| Crystal | System | Functional | Remark | Adsorption energy of the intact molecule, negative when bound [eV] |
|---|---|---|---|---|
| pristine TiN(100) | H2 adsorbed on a full inhibitor layer of thiophene (bound by thiophene → C4H3S* + ½ H2; 3.9 per nm²), 1.78 nm² cell | r2SCAN+rVV10 | this method missed its lab check on layers' densities and losses | -0.23 |
| clean ruthenium (0001) surface | tris(dimethylamino)silane adsorbed on a full inhibitor layer of butanethiol (bound by BuSH → C4H9S* + ½ H2; 5.7 per nm²), less one molecule per cell,, 1.57 nm² cell | r2SCAN+rVV10 | not checked against measurements | -0.60 |
| bare W(110) | triethylaluminium adsorbed on a full inhibitor layer of aniline (bound by aniline → C6H6N* + ½ H2; 2.7 per nm²), less one molecule per cell,, 1.48 nm² cell | optB88-vdW//r2SCAN+rVV10 | not checked against measurements | -1.74 |
| Cl-covered m-HfO2(-111) (terminal: 2.3 nm⁻², bridging: 6.9 nm⁻²) | tricarbonyl(trimethylenemethane)ruthenium adsorbed, 1.31 nm² cell | optB88-vdW//r2SCAN+rVV10 | not checked against measurements; includes the strain of a crowded layer | -0.62 |